Calculated properties

InGaZnO4 quenched into the amorphous state at 270 K ps⁻¹, In atom (bonded to 5 O at 2.02 to 2.32 Å), melt-quench model no. 6, without defects | r2SCAN with semicore states (remark: such values missed their lab check, which had only other elements; a learned potential made the glass) | ¹¹⁵In NQCC (C_Q) 211 MHz
indium zinc oxide (amorphous, 1 In per 1 Zn), In atom (neighbours O at 2.06, 2.14, 2.15, 2.22 and 2.24 Å; nearest metal Zn at 2.90 Å; 3.84 Å from the defect) at interstitial H (charge 0; as H on metal; nearest metals Zn at 1.8 Å, Zn at 1.8 Å, Zn at 2.9 Å, Zn at 3.1 Å and In at 3.6 Å) | r2SCAN (remark: a learned potential made the glass; this method's Ga and In couplings were 30 to 70% too small in two measured radicals; the isotropic part lacks core polarization; this form is never the stable one in HSE06) | A_iso(¹¹⁵In) -79.0 MHz | A_min(¹¹⁵In) (hyperfine principal value of smallest magnitude) -77.3 MHz | second-strongest principal hyperfine coupling to the indium-115 nucleus -78.9 MHz | largest-magnitude principal value of the ¹¹⁵In hyperfine tensor -80.9 MHz
reaction Al(N(CH3)2)2(Cp)* → Al(N(CH3)2)(Cp)* + N(CH3)2* on Al-terminated Al3Ta(110) | rev-vdW-DF2 | Al-N bond length in the transition state (breaking bond) 2.99 Å | transition-state imaginary-mode wavenumber with immobile slab atoms, sign dropped 159 1/cm | q_ads(TS), net Bader charge -1.24 e | zero-point vibrational energy correction to the forward reaction barrier -0.05 eV
amorphous ZrO2 between TiN(001) electrodes with 5.2 more O per nm², O atom (bonded to 1 Ti at 1.77 Å and 1 Zr at 2.01 Å with an angle of 137°; 2.0 Å into the amorphous ZrO2 from the electrode's outer plane) in a stack | r2SCAN (remark: one small model of the interface) | ground-state atoms-in-molecules (AIM) charge on O -1.15 e | electron accumulation on the atom upon its core ionization, counted over bands within approx. 1 eV of the Fermi level 0.00
bare tungsten(110), reaction Ta(NMe2)5 → Ta(NMe2)4* + NMe2* (Ta(NMe2)5 = pentakis(dimethylamido)tantalum) at a full inhibitor layer of bis(dimethylamino)dimethylsilane (bound by SiMe2(NMe2)2 → SiC4H12N* + C2H6N*; 1.3 per nm²), less one molecule per cell,, surface cell area 1.48 nm² | rev-vdW-DF2//r2SCAN+rVV10 (remark: not checked against measurements) | energy of the transition state with respect to the separated reactants 0.05 eV | ΔE_TS = E_TS(with inhibitor) − E_TS(without inhibitor), best site on each surface 2.09 eV | ΔE, separated reactants → adsorbed products -1.60 eV
[Fe(C2H9N2)(OH)(H2O)4]3+ in water, octahedral, sextet, ligand bound by 1 amine N, protonated at amine N; ligand, in any protonation state: ethylenediamine | B3LYP-D4/C-PCM with no outer waters | max. harmonic vib. freq. 3808 1/cm
metal–insulator–metal stack (P42/nmc HfO2 (100) film, CoSi2 (001) electrodes with Si termination, short-circuited), 8 cation planes thick, clamped to the polar phase's lattice, pseudocubic indices, fourfold axis in the plane along the polar phase's long axis, fluorite-type CoSi2 strained to fit the film, abrupt single-domain model | PBEsol with a finer k-mesh on r2SCAN+rVV10 geometries (remark: not checked against measurements; the electrode is strained by up to 5.6%; the film's middle turned polar) | energy difference ΔE with respect to the equivalent polar-film capacitor -2 meV per formula unit
amorphous Si3N4 with 4.3 NH2 and 4.3 NH per 100 Å² of surface, reaction N-H* + MoO2Cl2 → N-MoO2Cl* + HCl at a full inhibitor layer of HCOOH (bound by HCOOH + NH2* → CHO2* + NH3; 4.3 per nm²), surface cell area 1.16 nm² | r2SCAN+rVV10 (remark: not checked against measurements; an unconfirmed saddle; its edge-sharing tetrahedra may be unusually reactive; one patch of a glass that a learned potential made; the slab has a lower form) | energy of the transition state with respect to the separated reactants 0.15 eV | activation barrier relative to the adsorbed state 1.13 eV